Calculated properties

Cu2AlTeSe2 in Cm, P_Te defect, 1 out of 6 by HSE → near-Fermi-level density of states (DOS, window half-width ≈ 0.4 eV) 0.464 states/eV per atom
Sr2SbAsO6 in C2/m by r²SCAN → computed bandgap energy 1.29 eV
ordered Ga0.25Al0.75As in P3m1, Al_As (q = 0) defect (site 4 of 4), 32-atom simulation cell, with respect to the elemental phases by MACE-MPA-0 (machine-learned potential) → defect formation enthalpy ΔHf 2.49 eV
VW3 (110) in Fm-3m, 8.8 Å slab by r²SCAN → work function 4.82 eV